DFT results

| Formula | Space group | Method | Effective mass of electrons [mₑ] |
|---|---|---|---|
| MnGe₆Se₈ | R3̄, #148 | r2SCAN+rVV10 | 1.40 |
| K₅CoPoO₂ | P4/mmm, #123 | r2SCAN+rVV10 | 0.89 |